First-principles data

formula; symmetry; theory; mean atomic volume [A^3/atom]
Tl2CeYS4; P2/m; r²SCAN+rVV10; 27
Ti5Ru6Al; Immm; DFT-r2SCAN; 14